DFT results

Q: What does DFT-HSE06 give for Zn3InAlSe6 (R3)?
A: The computed maximum bandgap in the neighbourhood of the Fermi energy is 2.315 eV and the computed E<sub>gap</sub> (HOMO-LUMO) is 2.315 eV.

Q: What does DFT-r2SCAN give for P<sub>O</sub> (site 1 of 2) in Rh2O3(II)-type Fe<sub>2</sub>O<sub>3</sub> (Pbcn) (1 of 24 replaced) (remark: doubtful: the run may have ended in a false, metastable or unconverged electronic or spin state)?
A: The net μ<sub>spin</sub> per cell is 65 μ_B.

Task: estimate the SevenNet-l3i5+D3(BJ) (machine-learned potential) result for Be2SnGeP4 (I-4).
Answer: incompressibility 80 GPa

Task: estimate the DFT-r2SCAN result for TiZrCSe (P-6m2).
Answer: a-axis lattice constant 3.381 Å and c lattice constant 12.10 Å

Q: What does DD-r2SCANH give for GeSi4C5 (C2)?
A: The computed maximum bandgap in the neighbourhood of the Fermi energy is 1.527 eV and the computed E<sub>gap</sub> (HOMO-LUMO) is 1.527 eV.

Task: estimate the DFT-PBEsol result for neutral Cu<sub>i</sub> in Ga<sub>5</sub>InN<sub>5</sub>As (Cm) (calculated in a cell of 36 atoms).
Answer: DOS within ~0.4 eV of E<sub>F</sub> 0.106 states/eV per atom

Q: What does DFT-HSE06 give for the (100) face of Cu<sub>2</sub>SiTe<sub>3</sub> (Imm2) (d<sub>slab</sub> = 6.3 Å)?
A: The WF is 5.53 eV.

Q: What does DFT (LDA) give for As substituting for O (next to 4 Cu) in Ag2Cu2O3 (Fddd) (1 in 12)?
A: The DOS within ~0.4 eV of E<sub>F</sub> is 0.305 states/eV per atom, the net μ<sub>spin</sub> per cell is 0.000 μ_B and the max. atomic spin moment m<sub>s</sub> is 0.000 μ_B.

Q: What does r2SCAN+D3(BJ)-ATM+SOC give for neutral V<sub>Ta</sub> in Mo<sub>2</sub>W<sub>3</sub>Ta<sub>2</sub> (C2/m) (28-atom supercell, referenced to the pure elements) (remark: doubtful: it includes the strain energy of another functional's geometry)?
A: The energy of formation is 4.10 eV.

Task: estimate the DFT-PBEsol result for neutral V<sub>Sc</sub> (site 3 of 3) in Zn<sub>4</sub>Sc<sub>3</sub>La (P4/mmm) (calculated in a cell of 32 atoms).
Answer: DOS within ~0.4 eV of E<sub>F</sub> 0.974 states/eV per atom

Task: estimate the DFT-HSE06 result for OsCs<sub>2</sub>O<sub>2</sub>F<sub>4</sub> (I4/mmm) (remark: doubtful).
Answer: computed maximum bandgap in the neighbourhood of the Fermi energy 3.177 eV

Q: What does r2SCAN-L give for Si<sub>C</sub> in GaNb<sub>2</sub>C MAX phase (1 of 8 replaced) (remark: doubtful: it includes the strain energy of another functional's geometry)?
A: The substitution energy is 3.20 eV.

Task: estimate the DFT-PBEsol result for SrMgSe2 (R-3m).
Answer: electron effective mass m* 0.40 m_e

Q: What does DFT-r2SCAN give for neutral V<sub>Ga</sub> (site 5 of 6) in Ga<sub>6</sub>InAs<sub>7</sub> (Cm) (calculated in a cell of 42 atoms) (remark: doubtful: the moment doesn't fit the electron count, so bands are partly filled on this k-mesh)?
A: The net μ<sub>spin</sub> per cell is 1.667 μ_B and the max. atomic spin moment m<sub>s</sub> is 0.229 μ_B.

Q: What does DFT-r2SCAN give for the (110) face of Ni<sub>4</sub>PtFeMn<sub>4</sub> (P4/m) (d<sub>slab</sub> = 14.1 Å)?
A: The net spin moment is 2.29 Bohr magnetons per atom.

Q: What does DFT-PBEsol give for P<sub>Se</sub> in Ir<sub>2</sub>ZnSe<sub>4</sub> (I4<sub>1</sub>/amd) (1 of 16 replaced)?
A: The substitution energy is 0.32 eV.

Task: estimate the DFT-PBEsol result for the (111) face of In<sub>2</sub>La<sub>6</sub>N (Fm-3m) (d<sub>slab</sub> = 17.5 Å).
Answer: WF 3.08 eV

Task: estimate the DFT-HSE06 result for MnCuGa (P63/mmc).
Answer: computed E<sub>gap</sub> 0.00 eV

Task: estimate the DFT-r2SCAN result for RbCsAu4P2 (F222).
Answer: median photon energy of the optical transitions 3.092 eV

Task: estimate the optB86b-vdW result for neutral W<sub>Te</sub> (site 1 of 3) in W<sub>3</sub>NbS<sub>5</sub>Te<sub>3</sub> (P3m1) (36-atom supercell, referenced to the pure elements) (remark: doubtful: it includes the strain energy of another functional's geometry).
Answer: energy of formation 3.89 eV

Q: What does HSE06+D3(BJ) give for a sheet of W2Se3Te (P2/m) (1 layer) (remark: doubtful: it includes the strain energy of another functional's geometry)?
A: The formation enthalpy is -0.30 eV per atom.

Q: What does DFT-HSE06 give for Co substituting for Ru in NbRuNiAl (I-4m2) (1 in 8)?
A: The DOS within ~0.4 eV of E<sub>F</sub> is 0.344 states/eV per atom, the spin polarization near E<sub>F</sub> is 24.88 %, the net μ<sub>spin</sub> per cell is 3.912 μ_B and the max. atomic spin moment m<sub>s</sub> is 1.658 μ_B.

Q: What does vdW-DF-C09 give for W<sub>Mo</sub> in InMoF<sub>6</sub> (R-3) (1 of 4 replaced) (remark: doubtful: it includes the strain energy of another functional's geometry)?
A: The substitution energy is 1.27 eV.

Q: What does DFT (LDA) give for the (001) face of InCaF<sub>6</sub> (Fm-3m) (d<sub>slab</sub> = 8.6 Å) (remark: doubtful)?
A: The WF is 9.80 eV.

Task: estimate the DFT-HSE06 result for CdMgS<sub>2</sub> (Cm).
Answer: formation enthalpy -1.15 eV per atom

Task: estimate the HISS result for the (11-20) face of In<sub>2</sub>AgNi<sub>2</sub> (P-3m1) (d<sub>slab</sub> = 8.6 Å) (remark: doubtful: it includes the strain energy of another functional's geometry).
Answer: E<sub>surf</sub> 1.12 J/m²

Q: What does PBEsol+SOC give for FeMg<sub>2</sub>O<sub>4</sub> (Fddd)?
A: The DOS within ~0.4 eV of E<sub>F</sub> is 0.396 states/eV per atom, the max. atomic spin moment m<sub>s</sub> is 3.181 μ_B and the magnitude of the largest atomic orbital magnetic moment is 0.003 μ_B.

Q: What does DFT-r2SCAN give for the (010) face of HfSiC<sub>2</sub> (Pmc2<sub>1</sub>) (d<sub>slab</sub> = 18.6 Å)?
A: The E<sub>vac</sub> − E<sub>CBM</sub> is 3.17 eV.

Q: What does DFT (LDA) give for neutral Sb<sub>Sn</sub> in Sn<sub>2</sub>CaSb (P4/mmm) (calculated in a cell of 32 atoms)?
A: The DOS within ~0.4 eV of E<sub>F</sub> is 0.504 states/eV per atom.

Q: What does DFT (LDA) give for the (001) face of AuCsSe<sub>2</sub>S (C2/c) (d<sub>slab</sub> = 3.5 Å) (remark: doubtful: it includes the strain energy of another functional's geometry)?
A: The E<sub>surf</sub> is 0.18 J/m².

Q: What does r2SCAN+rVV10 give for a neutral Ga-on-Sc antisite in Sc2CuGa2 (P4/mbm) (30-atom cell)?
A: The DOS within ~0.4 eV of E<sub>F</sub> is 0.566 states/eV per atom.

Q: What does r2SCAN-L give for Ag<sub>2</sub>ZnMgCs<sub>2</sub>S<sub>4</sub> (C222)?
A: The formation enthalpy is -1.04 eV per atom.